Computed values

amorphous-phase Ga$_{2}$O$_{3}$, Ga atom (neighbours O at 1.85, 1.88 and 1.88 Å; H at 1.66 Å; nearest metal Ga at 2.97 Å; 1.66 Å from the defect) at an O vacancy holding two H (charge 0; as two H on metals; the missing O was bonded to 3 Ga; nearest metals Ga at 1.8 Å, Ga at 1.9 Å, Ga at 2.0 Å, Ga at 2.8 Å and Ga at 3.2 Å) by HSE06 ΔSCF on r²SCAN geometries (remark: not checked against measurements; a learned potential made the glass) => ΔE$_{B}$(Ga 2p) with respect to the pristine-film Ga average 0.09 eV
amorphous Ga-Zn oxide (Ga:Zn = 2:1), Ga atom (with a share of the trapped electrons; neighbours O at 1.87, 1.89 and 1.90 Å; nearest metal Ga at 2.63 Å; 1.45 Å from the defect) at an O vacancy (charge 0; the missing O was bonded to 3 Ga; nearest metals Ga at 1.4 Å, Ga at 1.6 Å, Ga at 2.0 Å, Zn at 3.4 Å and Ga at 3.5 Å) by r²SCAN ΔSCF (remark: not checked against measurements; a learned potential made the glass) => ΔE$_{B}$(Ga 2p) with respect to the pristine-film Ga average -0.46 eV